First-principles data

PBEsol on HSE06 geometries predicts that P on Si's site next to a vacancy of Zr in ZrSiO4 (I41/amd) (charge 0, spin 1/2, about C1 symmetry, nucleus: Si with 4 O at 1.63 Å, 3.46 Å from the atom with the most spin) (remark: this charge is never the stable one) has a spin density integrated over the atom's Voronoi cell of 0.000 electrons.
PBEsol on HSE06 geometries predicts that Al on La's site next to Al on La's site in hexagonal La2O3 (P-3m1) (charge +1, spin 1/2, about C1 symmetry, nucleus: La with 7 O at 2.35 to 2.81 Å, 2.81 Å from the atom with the most spin, mean of 2 alike) has a spin density integrated over the atom's Voronoi cell of -0.005 electrons.
r²SCAN on HSE06 geometries predicts that Mn on Ga's site next to Sn on Ga's site in wurtzite GaN (P63mc) (charge 0, spin 5/2, about C1 symmetry, nucleus: Sn with 4 N at 2.00 to 2.05 Å, part of the defect, 3.24 Å from the atom with the most spin) has a spin density integrated over the atom's Voronoi cell of 0.013 electrons.
PBEsol on HSE06 geometries gives Ag replacing Si in zinc-blende Si0.5Ge0.5 (an ordered alloy, charge -2, spin 1/2, about C1 symmetry, nucleus: Ag with 4 Ge at 2.44 to 2.49 Å, part of the defect, 2.49 Å from the atom with the most spin) a spin density integrated over the atom's Voronoi cell of 0.130 electrons.
hybrid DFT (HSE06) gives Ba replacing Hf next to C replacing O in m-HfO2 (charge +1, spin 1/2, on the O site with 3 Hf at a mean 2.08 Å, about C1 symmetry, nucleus: Hf with 7 O at 2.03 to 2.24 Å and 1 C at 2.46 Å, 2.46 Å from the atom with the most spin) (remark: this charge is never the stable one) a spin density integrated over the atom's Voronoi cell of 0.041 electrons and a d-orbital spin population in the atom's PAW sphere of 0.034 electrons.
PBEsol on HSE06 geometries predicts that Al replacing Zr next to W replacing Hf in ordered Hf0.5Zr0.5O2 (Pc) (polar orthorhombic phase, Hf and Zr in alternate (001) planes, charge 0, spin 1/2, about C1 symmetry, nucleus: Zr with 7 O at 2.03 to 2.31 Å, 3.45 Å from the atom with the most spin) has a spin density integrated over the atom's Voronoi cell of 0.003 electrons.
hybrid DFT (HSE06) predicts that Sc replacing Si next to a F interstitial in 4H-SiC (P6_3mc) (4H polytype, charge -1, spin 1/2, on the quasi-cubic site of Si, about C1 symmetry, nucleus: F with 3 Si at 1.88 to 2.14 Å and 1 Sc at 2.11 Å, part of the defect, 2.21 Å from the atom with the most spin) (remark: this charge is never the stable one) has a spin density integrated over the atom's Voronoi cell of 0.022 electrons and an atomic p spin population ρ_p (PAW sphere) of 0.015 electrons.
r²SCAN on HSE06 geometries gives Mg replacing Ga next to a P vacancy in zinc-blende GaP (F-43m) (charge +1, spin 1/2, about C3v symmetry, nucleus: P with 4 Ga at 2.32 to 2.39 Å, 2.32 Å from the atom with the most spin, mean of 3 alike) (remark: this charge is never the stable one) a spin density integrated over the atom's Voronoi cell of 0.018 electrons.
r²SCAN on HSE06 geometries gives a Ge-vacancy complex in C (Fd-3m) (charge -1, spin 1/2, about C2h symmetry, nucleus: C with 4 C at 1.53 to 1.55 Å, 2.44 Å from the atom with the most spin, mean of 4 alike) a spin density integrated over the atom's Voronoi cell of 0.013 electrons.
PBEsol on HSE06 geometries predicts that Si on the N site next to Ti replacing Si in β-Si3N4 (charge +3, spin 1, on the N site with 3 Si at a mean 1.74 Å, about Cs symmetry, nucleus: Si with 4 N at 1.72 to 1.80 Å, 3.67 Å from the atom with the most spin, mean of 2 alike) has a spin density integrated over the atom's Voronoi cell of 0.002 electrons.
r²SCAN on HSE06 geometries predicts that N replacing As next to Se replacing As in cubic GaAs (charge 0, spin 1/2, about Cs symmetry, nucleus: Ga with 1 N at 2.07 Å and 3 As at 2.49 to 2.50 Å, 3.29 Å from the atom with the most spin) (remark: this charge is never the stable one; the cell is far too small for this state) has a spin density integrated over the atom's Voronoi cell of 0.030 electrons.
DD-PBE0 on HSE06 geometries predicts that Hf on Si's site next to interstitial Li in alpha-quartz SiO2 (P3221) (charge 0, spin 1/2, about C2 symmetry, nucleus: Hf with 4 O at 1.94 to 2.05 Å, part of the defect and with the most spin) (remark: this charge is never the stable one) has a spin density integrated over the atom's Voronoi cell of 0.640 electrons.
DD-PBE0 on HSE06 geometries predicts that S on a lattice site next to Sb on a lattice site in diamond cubic Si (charge 0, spin 1/2, about C3v symmetry, nucleus: Si with 4 Si at 2.36 Å, 4.46 Å from the atom with the most spin, mean of 3 alike) (remark: the cell is far too small for this state) has a spin density integrated over the atom's Voronoi cell of 0.002 electrons.
r²SCAN on HSE06 geometries predicts that Ga replacing Sn next to Ta replacing Sn in tetragonal rutile SnO2 (charge +1, spin 1/2, about Cs symmetry, nucleus: Sn with 6 O at 2.00 to 2.19 Å, 2.19 Å from the atom with the most spin) has a spin density integrated over the atom's Voronoi cell of -0.007 electrons.
DD-PBE0 on HSE06 geometries gives C on O's site next to La on Zr's site in monoclinic ZrO2 (P21/c) (charge 0, spin 1/2, on the O site with 4 Zr at a mean 2.21 Å, about C1 symmetry, nucleus: La with 6 O at 2.25 to 2.46 Å and 1 C at 2.57 Å, part of the defect, 2.57 Å from the atom with the most spin) a spin density integrated over the atom's Voronoi cell of 0.028 electrons.
hybrid DFT (HSE06) gives C replacing N next to Si replacing B in BN (F-43m) (charge +1, spin 1/2, about C3v symmetry, nucleus: Si with 3 N at 1.69 Å and 1 C at 1.74 Å, part of the defect, 1.74 Å from the atom with the most spin) (remark: probably depends on the cell's size) a spin density integrated over the atom's Voronoi cell of 0.062 electrons, a s-orbital spin population in the atom's PAW sphere of 0.009 electrons, an atomic p spin population ρ_p (PAW sphere) of 0.049 electrons and a d-orbital spin population in the atom's PAW sphere of 0.016 electrons.